DFT results

[HISS] interstitial H near the interface of amorphous La2O3 on amorphous SiO2, 1.6 Å into the amorphous La2O3 from interface 1, bonded to 1 La + 1 O at charge +1, bonded to 3 La at charge -1 (remark: one site in one model; a metastable level in HSE06; the H stays a proton, with its electrons on the stack's own atoms; not converged with the cell's size; its depth differs with its charge; the same calculation in HSE06 missed its lab check): (0/-1) charge transition level above the a-La₂O₃ VBM = 2.21 eV
[HSE06] V_O defect in the interface region of a-La₂O₃ on a-HfO₂, 2.2 Å into the amorphous HfO2 from interface 2, at a site bonded to 4 Hf (remark: one site in one model; the glass itself may hold the carrier; this method missed its lab check): (0/-2) charge transition level above the a-La₂O₃ VBM = 4.08 eV, EC − Et (0/-2, a-La₂O₃) = 0.65 eV, (0/-2) charge transition level above the a-HfO₂ VBM = 4.82 eV, EC − Et (0/-2, a-HfO₂) = 0.73 eV